Calculated properties

[transition-state theory with Eckart tunneling on PBE0-D3(BJ)//ωB97X-D3(BJ)] the gas-phase protolysis GeCl3OH + H2O → GeCl2(OH)2 + HCl (remark: the same calculation in ωB97M-V missed its lab check on rates): log10 of the rate constant in cm³ molecule⁻¹ s⁻¹ (100 °C, high-pressure limit) = -23.6, log10 of the rate constant in cm³ molecule⁻¹ s⁻¹ (200 °C, high-pressure limit) = -21.6, log10 of the rate constant in cm³ molecule⁻¹ s⁻¹ (300 °C, high-pressure limit) = -20.3, log10 of the rate constant in cm³ molecule⁻¹ s⁻¹ (400 °C, high-pressure limit) = -19.4
[r2SCAN] cubic Mo3 Si1 (Pm3̄n), vacancy-mediated Co diffusion, replacing molybdenum, with a molybdenum-site vacancy as its partner (remark: this method missed its lab check; an upper bound): activation energy of diffusion at a fixed vacancy concentration = 1.99 eV
[r2SCAN] o-HfO₂ (Pca2_1) anion-doped with S on 6.25% of the anion sublattice, no applied stress, Hf₃₂O₆₀S₄ model cell, single-domain crystal, axis convention: 1 the longest axis, 3 parallel to P on the fluorite-referenced branch (remark: not checked against measurements): piezoelectric constant e33 = -1.64 C/m², piezoelectric constant e31 = -1.44 C/m², piezoelectric constant e32 = -1.79 C/m², piezoelectric constant e15 = -0.33 C/m², piezoelectric constant e24 = 0.49 C/m²
[HSE06 (partly with r2SCAN force constants) + T-matrix and Boltzmann transport] cubic diamond (C), substitutional Sr (SrC), 1 × 10^20 defects per cm^3, each with charge +1 and 3 unpaired electrons, no phonon scattering by free carriers (remark: the same calculation in r2SCAN missed its lab check on dopants that give free carriers; leaves out scattering by the defect's spin or reorientation; from a small supercell, whose images affect the defect strongly): lattice thermal conductivity at 300 K (with only the defect's mass change) = 617 W/(m K), lattice thermal conductivity at 300 K (with only the defect's force-constant change) = 579 W/(m K)
[RPBE on r2SCAN geometries] Ti-site Ga in amorphous Ti₄₇N₃₃O₂₀, site-averaged (remark: not checked against measurements; a learned potential made the glass; some hops don't start from their lowest state; only 2 sites gave a value; sites were chosen for an easy hop of the host's atom): binding energy to a neighbouring Ti vacancy (positive if they attract) = 0.03 eV, barrier to hop into a neighbouring Ti vacancy = 0.31 eV, activation energy of the vacancy hop relative to Ti's own (barrier difference less binding) = -0.67 eV
[r2SCAN] amorphous In-Ga-Zn oxide (In:Ga:Zn = 1:2:1), O atom (bonded to 1 In and 2 Ga at 1.82 to 2.15 Å), defect-free, quenched sample 7 (remark: such values missed their lab check; a learned potential made the glass): quadrupole coupling C_Q of ¹⁷O = 6.37 MHz, field-gradient asymmetry η = 0.41
[RPBE//rev-vdW-DF2] the reaction NiCp2* → Ni(Cp)* + (Cp)* on Ni/Si-terminated NiSi(111) precovered with 1.3 (Cp) per nm², 1.54 nm² cell (remark: any barrier to entering the layer is left out; the saddle is mainly another motion than the bond's breaking): energy of the transition state relative to the gas-phase reactant = 0.91 eV
[rev-vdW-DF2] reaction Ir(cod)(Cp)* → Ir(cod)* + (Cp)* on Ir(111) precovered with 5.6 CO per nm², 1.61 nm² cell, cod: 1,5-cyclooctadiene (remark: this method missed its lab check on clean surfaces' barriers; the path may rise further; only an estimate, as no saddle converged): activation barrier from the adsorbed reactant = 0.54 eV
[RPBE-D3//r2SCAN+rVV10] SiMe4 adsorbed on amorphous HfO2 with 6.7 F per nm², 0.84 intact molecules per nm² (remark: not checked against measurements; one small patch, and a learned potential made the glass; the surface is metastable, as it has a lower form): adsorption energy (negative if bound) = -0.65 eV
[HSE06] tetragonal ordered In₀.₅Al₀.₅P (P4̄m2), Ir-for-Al substitution (IrAl) (remark: spin-orbit coupling matters here, and is left out; less sure for a partly filled d or f shell; a lower state may be missing): transition level above valence band (+1/0) = 0.60 eV, transition level below conduction band (+1/0) = 1.66 eV, transition level above valence band (0/-1) = 1.26 eV, transition level below conduction band (0/-1) = 1.01 eV
[RPBE] alpha-Ta, Ta-vacancy-assisted migration of Ta-site In, path: the lowest for long-range travel (remark: a rival form or path lies close; the same calculation in PBEsol missed its lab check): lowest principal value of the saddle's elastic dipole less the ground state's orientation average (positive if it expands the crystal) = -3.4 eV, middle principal value of the saddle's elastic dipole less the ground state's orientation average (positive if it expands the crystal) = 2.3 eV, highest principal value of the saddle's elastic dipole less the ground state's orientation average (positive if it expands the crystal) = 2.4 eV
[HSE06 on r2SCAN geometries] amorphous In-Ga-Zn oxide (In:Ga:Zn = 3:2:1), O atom (bonded to 4 In at 2.14 to 2.33 Å), defect-free, quenched sample 7 (remark: such values missed their lab check; a learned potential made the glass): quadrupole coupling C_Q of ¹⁷O = 2.18 MHz
[B2GP-PLYP-D3(BJ)//ωB97X-D3(BJ)] reaction WCl₅(py)(g) + e⁻ → WCl₅⁻(g) + C5H5N(g), py: pyridine (remark: not checked against measurements): thermochemical threshold energy at 0 K = -1.82 eV
[RPBE//rev-vdW-DF2] ZrCp2Cl2 adsorbed on Si-terminated ZrSi2(021) (axes c < a < b) (remark: the same calculation in rev-vdW-DF2 missed its lab check): adsorption energy (negative if bound) = 0.76 eV, formation energy (against Zr(s), CH4(g), HCl(g) and H2(g)) = 9.03 eV
[HSE06] an O vacancy near the interface of Al2SiO5 on GaN(0001), 3.3 Å into the amorphous Al2SiO5 from interface 2, the N face, (000-1), of GaN against Al2SiO5, at a site bonded to 1 Al + 1 Si (remark: one site in one model; a nearby site is lower; a lower state of another sort isn't counted; includes a wider rearrangement of the stack; a lower structure may be missing; this method missed its lab check; includes rebonding): mass-weighted displacement ΔQ between the charge states (+2/0) = 21.9 amu^½ Å
[ωB97M-V/SMD//B3LYP-D4] Si-N bond breaking in silicon nitride (modeled by the cluster Si(NHSiH₃)₂(NH₂)-NH₂) by an aqueous etchant of HF plus H₃PO₄, associative mechanism, 3 additional explicit waters, preformed etchant complex at 1 mol/L (remark: this method missed its lab check; ωB97M-V's Si-N barriers are far below those from measured etch rates): gas-phase electronic part of the Gibbs energy barrier at 25 °C = -17.1 kJ/mol, continuum solvation part of the Gibbs energy barrier at 25 °C = 74.9 kJ/mol, zero-point part of the Gibbs energy barrier at 25 °C = -15.5 kJ/mol, thermal enthalpy part of the Gibbs energy barrier at 25 °C = 4.7 kJ/mol, entropic (-TΔS) part of the Gibbs energy barrier at 25 °C = -9.6 kJ/mol